Computed values

crystal & symmetry & case & functional & remark & result \\
\hline
Ge1 Si1 Ti2 & Pmn21, #31 & - & DFT-r2SCAN & - & calculated bandgap energy 0.00 eV \\
Al3 Cu1 & C2/m, #12 & Ga_Al defect (next to 8 Al and 4 Cu), 1 out of 27 & PET-OMat-S (machine-learned potential) & - & substitutional energy 0.09 eV \\
CdO & F-43m & (110) surface, 7.2 Å film & DFT-PBEsol & doubtful & minimum distance between any two atoms 2.070 Å \\
Hf1 S1 Se1 & R3m, #160 & 2D sheet, 3-layer stack & PBE+D3(BJ) & - & cleavage energy Ecl 0.44 J m-2 \\
Ga1 Mn1 & P213, #198 & (0 0 1) surface plane, thickness t = 9.4 Å & DFT-PBEsol & - & nearest-neighbor distance averaged over all atoms 2.459 Å; z_max − z_min of the slab's atomic positions 7.757 Å; minimum distance between any two atoms 2.419 Å \\
Pb4SnS4Se & I4mm & - & vdW-DF & - & me* 0.24 m0 \\
Ge3 S1 Se3 Sn1 & R3m, #160 & Va_Ge^{0} defect (next to 3 S and 3 Se), 32 atoms/cell & DFT-r2SCAN & - & average outward relaxation of the first-neighbor shell around the defect 0.048 Å; largest displacement of a host atom 0.529 Å \\
MgBi & P-6m2 & (11-20) surface, 5.5 Å film & DFT (LDA) & doubtful: it includes the strain energy of another functional's geometry & γ_surf 0.58 J m-2 \\
Hf1 S1 Te1 & P63mc, #186 & 2D sheet, 4-layer stack & optB86b-vdW & doubtful & DOS within ~0.2 eV of EF 0.295 states/eV per atom \\
In1 Tl1 & R-3m, #166 & Cd_Tl defect, with 25% cadmium & WC & - & DOS within ~0.4 eV of EF 0.470 states/eV per atom \\
Li2S (lithium sulfide) & Immm, #71 & S_i^{0} defect, biaxially strained by +3.6% in the (110) plane, supercell of 24 atoms, lithium-rich & PET-OMat-S+D3(BJ) (machine-learned potential) & - & formation energy 5.34 eV \\
Hf1 Ti1 Y1 Zr1 & Cm, #8 & - & PET-OMat-S (machine-learned potential) & - & heat of formation 0.14 eV atom⁻¹ \\